Calculated properties

| crystal | system | theory | remark | result |
|---|---|---|---|---|
| reaction Co(tmeda)Cl* → CoCl* + tmeda* on Co(0001) | tmeda: tetramethylethylenediamine | rev-vdW-DF2 | this method puts whole depositions too far uphill; a pose with a barely broken bond is lower | ΔE_rxn (species adsorbed separately) 0.47 eV |
| Si0.5Ge0.5(100) (2×1) reconstruction with one F on each atom of the dimers | etch step (*Ge)GeF3 + H(g) → *Ge• + GeHF3(g) (H• breaking the last Ge-Ge back bond; once the site has reacted with 2 F2), 1.22 nm² cell | r²SCAN+rVV10 | not checked against measurements; its electronic state is in doubt; one random arrangement of the alloy | ΔE_rxn (separated reactants → adsorbed products, before desorption) -1.77 eV; desorption energy of the gaseous reaction product 0.70 eV |
| Langmuir–Hinshelwood step H2* + F* → HF* + H* on Si-terminated Mo5Si3(110) | - | r²SCAN+rVV10//rev-vdW-DF2 | not checked against measurements | ΔE_rxn (species adsorbed separately) 0.47 eV |
| the reaction cod* → cyclo[CH2CH2CHCHCH2CHCHCH]* + H* on Ir(100) | cod: 1,5-cyclooctadiene | optB88-vdW//rev-vdW-DF2 | not checked against measurements | ΔE_rxn (species adsorbed separately) -0.64 eV |